Q: What does r2SCAN+rVV10 give for wurtzite-type AlN containing Zr at 6.25% of cation sites and charge-balancing cation vacancies at 2.08% of cation sites ((0001) film, in-plane biaxial strain -2%, a single quasi-random Al₄₄Zr₃N₄₈ configuration) (remark: this method missed its lab check)?
A: The ε∞,⊥ is 4.42 and the ε∞,∥ is 4.67.

Task: estimate the r2SCAN-D4//ωB97X-D3(BJ) result for gaseous SiH2I (name: iodosilyl radical) (remark: not checked against measurements).
Answer: VIE 8.50 eV, vertical electron affinity 1.23 eV, adiabatic electron affinity (EA_a) 2.01 eV and first VDE of the corresponding monoanion 2.52 eV